B2NP (R3m) by GGA-PBEsol -> stiffness matrix element C44 179.3 GPa
SmYAu2Bi4 (P4mm) by MACE-MPA-0 (machine-learned potential) -> stiffness matrix element C44 16.78 GPa